Simulation summary

We ran r2SCAN+U on Cu3Cr2O8 in P-1 and found that its bulk over shear modulus is 2.40, its longitudinal sound speed is 5.26 km/s, its transverse sound speed is 2.72 km/s, its mean sound speed is 3.05 km/s, its Debye temperature is 399 K and its minimum lattice thermal conductivity is 1.2 W/(m K).

When Mg5ZnGa2 in P63/mmc is calculated with r2SCAN, the plasma frequency is 4.72 eV, the rms Fermi velocity is 7.90 ×10⁵ m/s, the resistivity times mean free path is 18.2 ×10⁻¹⁶ Ω m², the lowest plasma frequency is 3.90 eV, the highest plasma frequency is 5.07 eV and the resistivity times mean free path along best axis is 15.4 ×10⁻¹⁶ Ω m².

We ran r2SCAN shifted to the HSE06 gap on Ca3CrTa3N8 in R-3m, No. 166 and found that its theoretical onset above band gap is 0.00 eV, its onset of direct absorption at 10 per μm is 1.66 eV, its direct absorption at 589 nm is 13 per μm and its efficiency of an ideal solar cell 0.5 μm thick by direct absorption is 33.0 %.

When Gd3CoGe2 in Pnma is calculated with r2SCAN, the net moment is 3.5 μB per atom.

When InNF in C2/m, No. 12 is calculated with HSE06, the theoretical least direct gap is 3.23 eV and the theoretical band gap with spin-orbit coupling is 2.21 eV.

We ran r2SCAN on Fe2Pd7Pt2 in P-1, No. 2 and found that its plasma frequency is 4.31 eV, its rms Fermi velocity is 4.12 ×10⁵ m/s, its resistivity times mean free path is 14.5 ×10⁻¹⁶ Ω m², its lowest plasma frequency is 4.15 eV, its highest plasma frequency is 4.54 eV and its resistivity times mean free path along best axis is 13.3 ×10⁻¹⁶ Ω m².

We ran HSE06 on Ce2NCl2F in Ibam, No. 72 and found that its sizes of the largest moments within atomic spheres (Ce) is 0.94 μB.

When Ca3AuSb in P21/m is calculated with r2SCAN+rVV10, the field gradient Vzz (Sb) is -9.46 ×10²¹ V/m², the field gradient's asymmetry (Sb) is 0.76, the quadrupole coupling size (Sb) is 124 MHz and the highest NQR line (Sb) is 34.2 MHz.